| Formula | Space group | Functional | Result |
|---|---|---|---|
| Ba2SeCl2 | P-3m1 | r²SCAN+rVV10 | first-neighbor distance r(Ba–Cl) 3.08 Å; first-neighbor distance r(Ba–Se) 3.37 Å |
| hexagonal KPa2S3 | #194 | hybrid DFT (HSE06) | max abs(m) in Pa atomic spheres 0.10 μB |
| Ca2RhAs2 | C2/m | DFT (r2SCAN) | ρλ along the worst axis 70.3 ×10⁻¹⁶ Ω m² |
| monoclinic FeUCl6 | #12 | r²SCAN+U+rVV10 | ΔE_hull 56 meV atom⁻¹; volumetric mass density 4.05 g/cc; E_form (SOC) -1.726 eV atom⁻¹ |